We ran r2SCAN on Zr$_2$Fe$_2$Ni$_5$ (C2/m) and found that its compression modulus is 176 GPa.